initially bare Ge(100), with buckled dimers (p(2×2)), after adsorbing 7.8 H per nm², 1.28 nm² cell
functional: r²SCAN+rVV10
remark: a rebuilt layer, which a real surface needn't reach
mean Bader charge of added H bonded to 1 Ge: -0.31 e
average H-Ge distance for added H with 1 bonded Ge neighbors: 1.537 angstrom

(-111) surface of monoclinic ZrO2, bare at first, after ligand exchange of 6.8 O per nm² at a ratio of 2 F per O, A = 1.33 nm² per surface cell
functional: r²SCAN+rVV10
mean Bader charge of added F bonded to 1 Zr: -0.66 e
average F-Zr distance for added F with 1 bonded Zr neighbors: 1.890 angstrom

α-Al2O3(0001) (initially bare) at a coverage of 0.7 HBr/nm², A = 1.37 nm² per surface cell
functional: r²SCAN+rVV10
mean Bader charge of added Br bonded to 1 Al: -0.83 e
average Br-Al distance for added Br with 1 bonded Al neighbors: 2.282 angstrom

HCl/a-HfO2 (coverage 2.5 nm⁻², clean starting surface), A = 1.20 nm² per surface cell
functional: r²SCAN+rVV10
remark: a rebuilt layer, which a real surface needn't reach; one patch of a glass that a learned potential made
mean Bader charge of added H bonded to 1 O: 0.61 e
average H-O distance for added H with 1 bonded O neighbors: 0.968 angstrom

fluorine-covered MgO(111) starting from 13.1 bridge-bonded F per nm², after 1.1 substitutions per nm² of one O by 2 F, A = 0.92 nm² per surface cell
functional: r²SCAN+rVV10
remark: a rebuilt layer, which a real surface needn't reach
mean atoms-in-molecules (AIM) charge on added F attached to 5 Mg and sitting more than 0.6 Å below the highest of them: -0.94 e
average F-Mg bond length for added F bonded to 5 Mg (at least one of them more than 0.6 Å above the F): 2.153 angstrom

H-covered Al(110) at a coverage of 13.3 H atoms/nm², starting from the clean surface, A = 0.90 nm² per surface cell
functional: r²SCAN+rVV10
remark: a rebuilt layer, which a real surface needn't reach
mean Bader charge of added H bonded to 2 Al: -0.85 e
average H-Al distance for added H with 2 bonded Al neighbors: 1.759 angstrom

clean TiN(100) surface after uptake of 22.4 H atoms/nm², A = 0.71 nm² per surface cell
functional: r²SCAN+rVV10
remark: a rebuilt layer, which a real surface needn't reach
mean Bader charge of added H bonded to 1 N: 0.40 e
average H-N distance for added H with 1 bonded N neighbors: 1.021 angstrom

(0001)-oriented AlN with NH2 (θ = 0.75) and NH3 (θ = 0.25) on separate top Al atoms, after Cl-for-NH2 substitution at an areal density of 1.0 × 10¹⁴ cm⁻², A = 1.00 nm² per surface cell
functional: r²SCAN+rVV10
remark: the polar slab has an unscreened field
mean Bader charge of added Cl bonded to 1 Al: -0.83 e
average Cl-Al distance for added Cl with 1 bonded Al neighbors: 2.247 angstrom

rearranged configuration of a-InGaZnO4 with surface OH after HCl adsorption at 5.2 molecules/nm², A = 1.16 nm² per surface cell
functional: r²SCAN+rVV10
remark: a rebuilt layer, which a real surface needn't reach; one patch of a glass that a learned potential made
mean Bader charge of added H bonded to 1 O: 0.62 e
average H-O distance for added H with 1 bonded O neighbors: 0.981 angstrom

initially bare wurtzite ZnO(10-10), after replacing 6.0 O per nm² by 2 Br each, 1.34 nm² cell
functional: r²SCAN+rVV10
mean Bader charge of added Br bonded to 2 Zn: -0.54 e
average Br-Zn distance for added Br with 2 bonded Zn neighbors: 2.433 angstrom

initially clean Si(100)-p(2×2) with buckled dimers after adsorption of 3.4 F atoms per nm², A = 1.18 nm² per surface cell
functional: r²SCAN+rVV10
mean Bader charge of added F bonded to 1 Si: -0.88 e
average F-Si distance for added F with 1 bonded Si neighbors: 1.606 angstrom

OH-terminated 4H-SiC(0001) (one OH per surface Si) with 3.1 OH/nm² replaced by F, A = 0.98 nm² per surface cell
functional: r²SCAN+rVV10
remark: on the hexagonally stacked one of this polytype's two terraces; the starting surface has a lower form
mean Bader charge of added F bonded to 1 Si: -0.87 e
average F-Si distance for added F with 1 bonded Si neighbors: 1.598 angstrom

clean (110) surface of InP following HBr adsorption to a coverage of 4.1 molecules/nm², A = 1.47 nm² per surface cell
functional: r²SCAN+rVV10
mean Bader charge of added Br bonded to 1 In: -0.54 e
average Br-In distance for added Br with 1 bonded In neighbors: 2.503 angstrom

initially bare Ir(111), after adsorbing 23.6 F per nm², 0.76 nm² cell
functional: r²SCAN+rVV10
remark: a rebuilt layer, which a real surface needn't reach
mean Bader charge of added F bonded to 1 Ir: -0.49 e
average F-Ir distance for added F with 1 bonded Ir neighbors: 1.868 angstrom

(0001)-oriented GaN with NH2 (θ = 0.75) and NH3 (θ = 0.25) on separate top Ga atoms, after F-for-NH2 substitution at an areal density of 8.6 × 10¹⁴ cm⁻², A = 1.05 nm² per surface cell
functional: r²SCAN+rVV10
remark: the polar slab has an unscreened field
mean Bader charge of added F bonded to 1 Ga: -0.76 e
average F-Ga distance for added F with 1 bonded Ga neighbors: 1.783 angstrom

monolayer MoS2, after adsorbing 1.4 H per nm², 1.40 nm² cell
functional: r²SCAN+rVV10
mean Bader charge of added H bonded to 1 S: 0.02 e
average H-S distance for added H with 1 bonded S neighbors: 1.399 angstrom

initially bare Si0.5Ge0.5(100), with buckled dimers (p(2×2)), after adsorbing 13.1 Br per nm², A = 1.23 nm² per surface cell
functional: r²SCAN+rVV10
remark: a rebuilt layer, which a real surface needn't reach; one random arrangement of the alloy
mean Bader charge of added Br bonded to 1 Si: -0.67 e
average Br-Si distance for added Br with 1 bonded Si neighbors: 2.219 angstrom

initially bare anatase TiO2(101), after adsorbing 1.7 HBr per nm², 1.16 nm² cell
functional: r²SCAN+rVV10
mean Bader charge of added H bonded to 1 O: 0.63 e
average H-O distance for added H with 1 bonded O neighbors: 0.970 angstrom

hydroxylated rutile SnO2(110), with 4.7 terminal OH and 4.7 bridging OH per nm², after replacing 4.7 OH per nm² by Cl, A = 1.29 nm² per surface cell
functional: r²SCAN+rVV10
remark: sensitive to the slab's thickness
mean Bader charge of added Cl bonded to 1 Sn: -0.59 e
average Cl-Sn distance for added Cl with 1 bonded Sn neighbors: 2.384 angstrom

initially bare α-quartz SiO2(0001), closed by siloxane bridges, after adsorbing 3.5 HF per nm², 1.44 nm² cell
functional: r²SCAN+rVV10
remark: a rebuilt layer, which a real surface needn't reach
mean Bader charge of added F bonded to 1 Si: -0.87 e
average F-Si distance for added F with 1 bonded Si neighbors: 1.587 angstrom

a rearranged form of bare β-Ga2O3(010), after replacing 5.1 O per nm² by 2 Br each, 1.37 nm² cell
functional: r²SCAN+rVV10
remark: a rebuilt layer, which a real surface needn't reach
mean Bader charge of added Br bonded to 1 Ga: -0.49 e
average Br-Ga distance for added Br with 1 bonded Ga neighbors: 2.288 angstrom

H-covered Mo(110) at a coverage of 1.2 H atoms/nm², starting from the clean surface, A = 0.84 nm² per surface cell
functional: r²SCAN+rVV10
mean Bader charge of added H bonded to 3 Mo: -0.50 e
average H-Mo distance for added H with 3 bonded Mo neighbors: 1.996 angstrom

diamond(100)(2×1) + 19.8 H/nm², adsorbed on the bare symmetric-dimer surface, A = 1.01 nm² per surface cell
functional: r²SCAN+rVV10
remark: a rebuilt layer, which a real surface needn't reach; r2SCAN+rVV10's magnetism here may be an artefact
mean Bader charge of added H bonded to 1 C: -0.03 e
average H-C distance for added H with 1 bonded C neighbors: 1.086 angstrom

HCl-dosed β-Si3N4(0001) with 6.0 nm⁻² NH2 and 6.0 nm⁻² NH, at HCl coverage 5.3 nm⁻², A = 1.50 nm² per surface cell
functional: r²SCAN+rVV10
mean Bader charge of added H bonded to 1 N: 0.47 e
average H-N distance for added H with 1 bonded N neighbors: 1.039 angstrom